Computed values

We ran r2SCAN on r2SCAN+rVV10 geometries on intact adsorbed OH on adsorbate-free Mo(110) (coverage 0.89 × 10¹⁴ cm⁻²) and found that its work function with the adsorbate is 4.24 eV.
When reacted Cl2 (split into 2 × Cl (on Ti)) on TiN(111) with a mixed O/OH termination (O:OH = 2:1) filling all sites of the next N layer (coverage 1.08 × 10¹⁴ cm⁻²) is calculated with r2SCAN on r2SCAN+rVV10 geometries (remark: an idealized termination; other products may be lower), the work function with the adsorbate is 4.93 eV.
We ran r2SCAN on r2SCAN+rVV10 geometries on reacted ClF3 (split into Cl (on Si) and 3 × F (on Si)) on bare CoSi2(111), ending in a Si-Co-Si trilayer (coverage 0.91 per nm²) (remark: other products may be lower) and found that its work function with the adsorbate is 5.52 eV.
We ran r2SCAN on r2SCAN+rVV10 geometries on intact adsorbed HCHO on adsorbate-free Cu(111) (coverage 1.14 × 10¹⁴ cm⁻²) and found that its work function with the adsorbate is 4.57 eV.
When intact adsorbed N2H4 on adsorbate-free W(110) (coverage 0.88 × 10¹⁴ cm⁻²) is calculated with r2SCAN on r2SCAN+rVV10 geometries, the work function with the adsorbate is 3.67 eV.
When intact adsorbed GaMe3 on bare, unpassivated NiSi(010) (space group No. 62, Pnma setting, b shortest) (coverage 0.89 × 10¹⁴ cm⁻²) is calculated with r2SCAN on r2SCAN+rVV10 geometries (remark: the thin slab distorts; the surface is metastable, as it has a lower form; at best metastable, as a reacted form is lower), the work function with the adsorbate is 4.50 eV.
We ran r2SCAN on r2SCAN+rVV10 geometries on intact adsorbed SiMe3(NMe2) on bare Ru(0001) (coverage 0.99 per nm²) and found that its work function with the adsorbate is 3.49 eV.
We ran r2SCAN on r2SCAN+rVV10 geometries on adsorbed atomic F on bare (110) face of NiAl (coverage 1.08 × 10¹⁴ cm⁻²) and found that its work function with the adsorbate is 5.33 eV.
We ran r2SCAN on r2SCAN+rVV10 geometries on intact adsorbed NH2 on adsorbate-free Ir(111) (coverage 0.98 × 10¹⁴ cm⁻²) and found that its work function with the adsorbate is 4.96 eV.
We ran r2SCAN on r2SCAN+rVV10 geometries on reacted B2H6 (rearranged) on clean (001) face of TiSi2 in the C54 structure (coverage 0.64 × 10¹⁴ cm⁻²) (remark: the thin slab distorts; the surface is metastable, as it has a lower form; other products may be lower) and found that its work function with the adsorbate is 4.08 eV.
When reacted Co(CO)3(NO) (split into C2CoNO3 (on Al and Ru) and CO (on Ru)) on bare (110) face of RuAl (coverage 1.00 × 10¹⁴ cm⁻²) is calculated with r2SCAN on r2SCAN+rVV10 geometries (remark: other products may be lower), the work function with the adsorbate is 5.57 eV.